Q: What does PBEsol give for a neutral Al vacancy (VAl) in zinc-blende AlAs (supercell size: 54 atoms, chemical potential limit: As-rich) (remark: doubtful: it includes the strain energy of another functional's geometry)?
A: The formation energy is 3.16 eV.

Q: What does PET-OMat-S (machine-learned potential) give for a neutral Ge-on-Si antisite defect (GeSi) in Sn2SiGe3 in P3m1 (relative to the pure elements, supercell of 24 atoms)?
A: The formation energy is -0.21 eV.

Task: estimate the PBE result for a neutral Te-on-In antisite defect (TeIn) (5-fold site) in a sheet of ordered InAlSe1.5Te1.5 (relative to the pure elements, supercell of 20 atoms).
Answer: formation energy 1.44 eV

Task: estimate the PBE+D3(BJ) result for a neutral S vacancy (VS) (next to 1 Sn and 2 Zr) in ZrSn3S3Se5 in Pm (relative to the pure elements, supercell of 24 atoms).
Answer: formation energy 2.15 eV